- La₄Ni₃Ge [Pmm2]: r²SCAN bulk modulus B 59 GPa